HfPtAg (I4mm) by HSE => average volume per atom 17.8 Å³ per atom
MgCdSeS (P1) by r²SCAN => average volume per atom 25.0 Å³ per atom
K2AlTlTe4 (I-42m) by GGA-PBEsol => average volume per atom 32.6 Å³ per atom
Y4N2BrCl5 (Cm) by PET-OMAD-S (machine-learned potential) => average volume per atom 22.5 Å³ per atom